{"formula": "GaAs (F-43m) at a substitutional Be doping level of 6.9×10²⁰ cm⁻³ (Ga-site dopant fraction x = 3.12%)", "case": "neutral dopants arranged periodically, fixed undoped r2SCAN cell, without spin-orbit interaction", "xc": "LAK on r²SCAN geometries", "remark": "not checked against measurements", "shift of the valence band edge on doping (aligned at the host's cores) [eV]": 0.053, "spectral weight kept by the valence band edge [%]": 99, "share of the valence band edge on Be [%]": 0.6, "shift of the conduction band edge on doping (aligned at the host's cores) [eV]": 0.067, "spectral weight kept by the conduction band edge [%]": 97, "share of the conduction band edge on Be [%]": 0.4}